Task: estimate the r2SCAN result for Cu2Mg3(AsO4)3 (C2/c, #15).
Answer: electron effective mass along [010] 24 m_e and electron effective mass m_e* at 6° from a 25 m_e

Q: What does r²SCAN+U give for CaMnF6 (R-3)?
A: The m_n* parallel to the (001) plane is 8.7 m_e and the electron effective mass along c is 8.0 m_e.